Simulation summary

With harmonic transition-state theory on rev-vdW-DF2, we obtain for the reaction CHNH* → HCN* + H* on Mo(110) (remark: this method missed its lab check on barriers) a log10 of the forward rate constant in s⁻¹ (200 °C) of 3.7, a log10 of the forward rate constant in s⁻¹ (300 °C) of 5.4, a log10 of the forward rate constant in s⁻¹ (400 °C) of 6.6 and a log10 of the backward rate constant in s⁻¹ (300 °C, per site at unit coverages) of -1.6.

Calculations on side-chain bond scission in cyclo[C(C(C)(CH3))CHCC(C)CHCH]* to form cyclo[C(C(C)(CH2))CHCC(C)CHCH]* and H* on Ru(10-11) with harmonic transition-state theory on RPBE//rev-vdW-DF2 yield a log10 of the forward rate constant in s⁻¹ (200 °C) of 4.0, a log10 of the forward rate constant in s⁻¹ (300 °C) of 5.6, a log10 of the forward rate constant in s⁻¹ (400 °C) of 6.7 and a log10 of the backward rate constant in s⁻¹ (300 °C, per site at unit coverages) of 7.6.